Simulation summary

* the aqueous cleavage of the Si-N bond of Si(OH)3-NH2 (a cluster model of silicon nitride) by HF with HCl, 3 further explicit waters, etchant at 1 mol/L, its parts already together, associative path: ωB97M-V/SMD//B3LYP-D4 (remark: this method missed its lab check; ωB97M-V's Si-N barriers are far below those from measured etch rates) gas-phase electronic energy term in the Gibbs free energy barrier ΔG‡ at 25 °C -3.0 kJ/mol, continuum solvation contribution to ΔG‡ at 25 °C 31.6 kJ/mol, zero-point correction to the Gibbs free energy barrier at 25 °C -9.3 kJ/mol, thermal enthalpy component of the free energy barrier at 25 °C 0.5 kJ/mol, −TΔ‡S (25 °C) -1.2 kJ/mol
* aqueous cleavage of the As-O bond of As(OH)2-OAs(OH)2 (a cluster model of the native oxide of a III-V compound of As) by OH⁻, 3 extra explicit H2O, [etchant] = 1 M, associative pathway: ωB97M-V/SMD//B3LYP-D4 (remark: this method missed its lab check) gas-phase electronic energy term in the Gibbs free energy barrier ΔG‡ at 25 °C 157.6 kJ/mol, continuum solvation contribution to ΔG‡ at 25 °C -104.5 kJ/mol, zero-point correction to the Gibbs free energy barrier at 25 °C 0.2 kJ/mol, thermal enthalpy component of the free energy barrier at 25 °C 0.1 kJ/mol, −TΔ‡S (25 °C) -0.8 kJ/mol
* the aqueous cleavage of the Si-C bond of SiF3-CH(SiH3)2 (a cluster model of SiC or SiCO) by water, 3 further explicit waters, in pure water, associative path: ωB97M-V/SMD//B3LYP-D4 (remark: this method missed its lab check) gas-phase electronic energy term in the Gibbs free energy barrier ΔG‡ at 25 °C 160.3 kJ/mol, continuum solvation contribution to ΔG‡ at 25 °C -58.3 kJ/mol, zero-point correction to the Gibbs free energy barrier at 25 °C -4.6 kJ/mol, thermal enthalpy component of the free energy barrier at 25 °C -1.5 kJ/mol, −TΔ‡S (25 °C) 47.7 kJ/mol
* H3PO4-assisted Si(NH2)3-N(SiH3)2 + H2O reaction (aqueous Si–N cleavage, silicon nitride cluster model), 3 extra explicit H2O, [etchant] = 1 M, associative pathway: ωB97M-V/SMD//B3LYP-D4 (remark: this method missed its lab check; probably overstates the barrier, as another protonated group would leave first; ωB97M-V's Si-N barriers are far below those from measured etch rates) gas-phase electronic energy term in the Gibbs free energy barrier ΔG‡ at 25 °C 201.5 kJ/mol, continuum solvation contribution to ΔG‡ at 25 °C -94.7 kJ/mol, zero-point correction to the Gibbs free energy barrier at 25 °C -6.3 kJ/mol, thermal enthalpy component of the free energy barrier at 25 °C 1.1 kJ/mol, −TΔ‡S (25 °C) -5.9 kJ/mol
* the aqueous cleavage of the Si-O bond of Si(OH)3-OH by water, 3 further explicit waters, in pure water, associative path: ωB97M-V/SMD//B3LYP-D4 (remark: this method missed its lab check) gas-phase electronic energy term in the Gibbs free energy barrier ΔG‡ at 25 °C 8.6 kJ/mol, continuum solvation contribution to ΔG‡ at 25 °C 19.2 kJ/mol, zero-point correction to the Gibbs free energy barrier at 25 °C 16.4 kJ/mol, thermal enthalpy component of the free energy barrier at 25 °C -5.9 kJ/mol, −TΔ‡S (25 °C) 54.9 kJ/mol
* aqueous cleavage of the Si-O bond of Si(CH2Cl)(OH)2-OSiH3 (a cluster model of a low-k film or a silane's monolayer) by HF2⁻, 3 extra explicit H2O, [etchant] = 1 M, associative pathway: ωB97M-V/SMD//B3LYP-D4 (remark: this method missed its lab check) gas-phase electronic energy term in the Gibbs free energy barrier ΔG‡ at 25 °C -98.5 kJ/mol, continuum solvation contribution to ΔG‡ at 25 °C 73.0 kJ/mol, zero-point correction to the Gibbs free energy barrier at 25 °C 18.3 kJ/mol, thermal enthalpy component of the free energy barrier at 25 °C -3.1 kJ/mol, −TΔ‡S (25 °C) 62.2 kJ/mol
* the aqueous cleavage of the Si-O bond of Si(CH3)2F-OSiH3 (a cluster model of a low-k organosilicate) by HF2⁻, 3 further explicit waters, etchant at 1 mol/L, associative path: ωB97M-V/SMD//B3LYP-D4 (remark: this method missed its lab check) gas-phase electronic energy term in the Gibbs free energy barrier ΔG‡ at 25 °C -44.4 kJ/mol, continuum solvation contribution to ΔG‡ at 25 °C 45.2 kJ/mol, zero-point correction to the Gibbs free energy barrier at 25 °C 5.4 kJ/mol, thermal enthalpy component of the free energy barrier at 25 °C 0.1 kJ/mol, −TΔ‡S (25 °C) 52.9 kJ/mol
* aqueous cleavage of the Si-O bond of Si(OH)3-OB(OH)3⁻ (a cluster model of borosilicate glass) by HF with H3O⁺, associative reaction path, 1 M etchant as a preformed complex, 3 added explicit waters: ωB97M-V/SMD//B3LYP-D4 (remark: this method missed its lab check) gas-phase electronic energy term in the Gibbs free energy barrier ΔG‡ at 25 °C 64.3 kJ/mol, continuum solvation contribution to ΔG‡ at 25 °C -20.8 kJ/mol, zero-point correction to the Gibbs free energy barrier at 25 °C 3.1 kJ/mol, thermal enthalpy component of the free energy barrier at 25 °C -2.9 kJ/mol, −TΔ‡S (25 °C) 6.4 kJ/mol
* aqueous cleavage of the Si-N bond of Si(SiH3)(NH2)2-NHSiH3 (a cluster model of silicon-rich nitride) by water (helped by H3PO4), 3 extra explicit H2O, [etchant] = 1 M, associative pathway: ωB97M-V/SMD//B3LYP-D4 (remark: this method missed its lab check; probably overstates the barrier, as another protonated group would leave first; ωB97M-V's Si-N barriers are far below those from measured etch rates) gas-phase electronic energy term in the Gibbs free energy barrier ΔG‡ at 25 °C 136.0 kJ/mol, continuum solvation contribution to ΔG‡ at 25 °C -65.1 kJ/mol, zero-point correction to the Gibbs free energy barrier at 25 °C -10.8 kJ/mol, thermal enthalpy component of the free energy barrier at 25 °C -3.2 kJ/mol, −TΔ‡S (25 °C) 5.2 kJ/mol
* H3PO4-assisted Si(NH2)3-NHSiF3 + H2O reaction (aqueous Si–N cleavage, silicon nitride cluster model), 3 extra explicit H2O, [etchant] = 1 M, associative pathway: ωB97M-V/SMD//B3LYP-D4 (remark: this method missed its lab check; probably overstates the barrier, as another protonated group would leave first; ωB97M-V's Si-N barriers are far below those from measured etch rates) gas-phase electronic energy term in the Gibbs free energy barrier ΔG‡ at 25 °C 207.4 kJ/mol, continuum solvation contribution to ΔG‡ at 25 °C -67.8 kJ/mol, zero-point correction to the Gibbs free energy barrier at 25 °C -17.8 kJ/mol, thermal enthalpy component of the free energy barrier at 25 °C 1.8 kJ/mol, −TΔ‡S (25 °C) -5.7 kJ/mol
* Ga–O scission reaction between HCl and a water-solvated gallium silicate cluster (Ga(OH)2(H2O)-OSi(OH)3), via initial addition of the incoming ligand to the metal, 1 M etchant as a preformed complex, 3 added explicit waters: ωB97M-V/SMD//B3LYP-D4 (remark: this method missed its lab check; the metal has fewer neighbors than in many solids, so may react far more easily than its film; the metal may hold too few waters; ωB97M-V's barriers on metals are below measured ones; forms with a further bridge, which can be much lower, were left out) gas-phase electronic energy term in the Gibbs free energy barrier ΔG‡ at 25 °C 56.6 kJ/mol, continuum solvation contribution to ΔG‡ at 25 °C -16.1 kJ/mol, zero-point correction to the Gibbs free energy barrier at 25 °C -8.1 kJ/mol, thermal enthalpy component of the free energy barrier at 25 °C 0.5 kJ/mol, −TΔ‡S (25 °C) -2.7 kJ/mol
* aqueous cleavage of the In-O bond of In(OH)2(H2O)-OGa(OH)2(H2O) (a cluster model of an oxide of In, Ga, Zn or Sn, such as IGZO or ITO) by F⁻, 3 additional explicit H₂O, etchant at 1 mol L⁻¹, path starting with binding of the new group at the metal center: ωB97M-V/SMD//B3LYP-D4 (remark: this method missed its lab check; the metal has fewer neighbors than in many solids, so may react far more easily than its film; the metal may hold too few waters; ωB97M-V's barriers on metals are below measured ones; forms with a further bridge, which can be much lower, were left out) gas-phase electronic energy term in the Gibbs free energy barrier ΔG‡ at 25 °C -15.1 kJ/mol, continuum solvation contribution to ΔG‡ at 25 °C 42.6 kJ/mol, zero-point correction to the Gibbs free energy barrier at 25 °C 0.7 kJ/mol, thermal enthalpy component of the free energy barrier at 25 °C -2.4 kJ/mol, −TΔ‡S (25 °C) 4.1 kJ/mol
* Si-O bond breaking by HF2⁻(aq) in SiO2 modeled as a Si(OH)3-OSi(OH)3 cluster, 3 extra explicit H2O, [etchant] = 1 M, associative pathway: ωB97M-V/SMD//B3LYP-D4 (remark: this method missed its lab check) gas-phase electronic energy term in the Gibbs free energy barrier ΔG‡ at 25 °C 67.0 kJ/mol, continuum solvation contribution to ΔG‡ at 25 °C -24.8 kJ/mol, zero-point correction to the Gibbs free energy barrier at 25 °C 0.4 kJ/mol, thermal enthalpy component of the free energy barrier at 25 °C -4.1 kJ/mol, −TΔ‡S (25 °C) 8.4 kJ/mol
* the aqueous cleavage of the B-N bond of B(OH)2-NHB(NH2)2 (a cluster model of boron nitride) by OH⁻, 3 further explicit waters, etchant at 1 mol/L, associative path: ωB97M-V/SMD//B3LYP-D4 (remark: this method missed its lab check) gas-phase electronic energy term in the Gibbs free energy barrier ΔG‡ at 25 °C -51.6 kJ/mol, continuum solvation contribution to ΔG‡ at 25 °C 42.0 kJ/mol, zero-point correction to the Gibbs free energy barrier at 25 °C 11.2 kJ/mol, thermal enthalpy component of the free energy barrier at 25 °C -6.1 kJ/mol, −TΔ‡S (25 °C) 66.8 kJ/mol
* H3PO4-mediated hydrolytic cleavage of the Si–F bond of Si(OH)3-F in water, 3 extra explicit H2O, [etchant] = 1 M, associative pathway: ωB97M-V/SMD//B3LYP-D4 (remark: this method missed its lab check) gas-phase electronic energy term in the Gibbs free energy barrier ΔG‡ at 25 °C -14.9 kJ/mol, continuum solvation contribution to ΔG‡ at 25 °C 26.0 kJ/mol, zero-point correction to the Gibbs free energy barrier at 25 °C 7.3 kJ/mol, thermal enthalpy component of the free energy barrier at 25 °C -4.8 kJ/mol, −TΔ‡S (25 °C) 62.7 kJ/mol
* In-O bond breaking by HF2⁻(aq) in In2O3 modeled as an InF2(H2O)-OIn(OH)2(H2O) cluster, 3 additional explicit H₂O, etchant at 1 mol L⁻¹, path starting with binding of the new group at the metal center: ωB97M-V/SMD//B3LYP-D4 (remark: this method missed its lab check; the metal has fewer neighbors than in many solids, so may react far more easily than its film; the metal may hold too few waters; ωB97M-V's barriers on metals are below measured ones; forms with a further bridge, which can be much lower, were left out) gas-phase electronic energy term in the Gibbs free energy barrier ΔG‡ at 25 °C -15.4 kJ/mol, continuum solvation contribution to ΔG‡ at 25 °C 60.5 kJ/mol, zero-point correction to the Gibbs free energy barrier at 25 °C 0.8 kJ/mol, thermal enthalpy component of the free energy barrier at 25 °C -4.4 kJ/mol, −TΔ‡S (25 °C) 8.9 kJ/mol